Simulation summary

Task: estimate the DFT-PBEsol result for AlInHgTe4 (space group I-4).
Answer: lattice constant a 6.128 Å, lattice constant c 12.25 Å, density 6.159 g/cm³ and mean distance to the nearest neighbour 2.691 Å

Task: estimate the MACE-MPA-0 (machine-learned potential) result for Bi2O2Te (space group I4/mmm) (lattice fixed to that of Bi2O2Se).
Answer: elastic constant C44 44.63 GPa

Q: What does DFT-PBEsol give for AlW4Mo2Ta (space group P4/mmm)?
A: The calculated band gap is 0.00 eV.

Q: What does PET-OMAD-S (machine-learned potential) give for HgKNaTe2 (space group P-4m2)?
A: The lowest optical phonon at the zone centre (negative if imaginary) is 22.68 cm⁻¹.

Task: estimate the DFT-PBEsol result for Cd7ZnS4Te4 (space group R3m) (+3% uniaxial strain along [0001], other dimensions held).
Answer: energy relative to the unstrained cell 6.079 meV/atom and uniaxial stress, positive in tension 2.480 GPa

Task: estimate the DFT-PBE result for ordered SrZr0.5Ti0.5O3 (space group Amm2).
Answer: electron effective mass 0.69 m_e

Q: What does DFT-PBE give for fcc Pt?
A: The density of states within about 0.2 eV of the Fermi level is 1.901 states/eV per atom, the mean Fermi velocity is 4.050 10⁵ m/s, the shear modulus (Hill average) is 56.12 GPa, the Young's modulus (Hill average) is 156.4 GPa, the elastic constant C11 is 302.5 GPa and the elastic constant C12 is 216.5 GPa.
Experiment gives Pt (Fm-3m) a shear modulus of 64 GPa (fcc), a Young's modulus of 170 GPa (fcc), a C11 of 347 GPa (cubic, single crystal, 298 K) and a C12 of 250.7 GPa (cubic, single crystal).

Task: estimate the LAK result for ordered Mg0.5Cd0.5CuO2 (space group P4mm) (P = 7.5 GPa).
Answer: density of states within about 0.2 eV of the Fermi level 0.246 states/eV per atom

Task: estimate the DFT-PBE result for Ni3CoSi8 (space group Pm-3m) ((001) plane strained biaxially by +1%, remaining dimensions unchanged).
Answer: mean distance to the nearest neighbour 2.344 Å, shortest distance from Si to its first shell of neighbours 2.337 Å and longest distance from Si to its first shell of neighbours 2.364 Å

Task: estimate the MACE-MPA-0 (machine-learned potential) result for zinc blende InAs ((001) in-plane biaxial strain of -4.5%).
Answer: energy relative to the unstrained cell 21.74 meV/atom and mean in-plane stress, positive in tension -2.679 GPa

Q: What does DFT (LDA) give for wurtzite HgS (remark: doubtful: it includes the strain energy of another functional's geometry)?
A: The energy relative to the Cmcm structure is -199.6 meV/atom.

Q: What does DFT-PBEsol give for WLa2O6 (space group I-42m)?
A: The formation energy is -2.99 eV/atom.
Measurements on WLa2O6 (phase not stated) find a formation enthalpy of -2807 kJ/mol.

Q: What does PBE+D3(BJ) give for PtVSe4 (space group P2/m)?
A: The magnetic moment is 0.21 μB/atom.

Q: What does DFT-PBEsol give for CuSiO3 (space group Imm2)?
A: The density of states within about 0.2 eV of the Fermi level is 0.430 states/eV per atom, the spin polarisation near the Fermi level is -47.79 % and the largest spin moment on one atom is 0.512 μB.

Task: estimate the HSE06@PBE result for PdRb2Cl6 (space group Fm-3m) (lattice fixed to that of Cs2PdCl6).
Answer: calculated smallest direct gap 2.691 eV

Q: What does DFT-PBEsol give for wurtzite BeO (space group P63mc) (+1% biaxial strain in the (0001) plane) (remark: without LO-TO splitting)?
A: The highest zone-center phonon is 859 cm-1.
Measurements on unstrained BeO (bromellite, P63mc) find a highest zone-centre phonon of 1097 cm⁻¹ (Raman).